Calculated properties

r²SCAN on r²SCAN+rVV10 geometries gives a surface Ru atom (bonded to O and 9 Ru, and to In of the adsorbate; 1.2 Å below the adsorbate-free surface's top heavy atom; one of 3 alike) beside reacted InCl3 (split into In (on Ru) and 3 × Cl (on Ru)) on Ru(0001), with a quarter layer of O in hcp hollows (2×2) (coverage 0.99 per nm²) (remark: other products may be lower) a Q_Bader of Ru (ground state) of 0.23 e and a Bader atomic charge q(Ru) in the core-hole final state, hole charge counted of -0.09 e.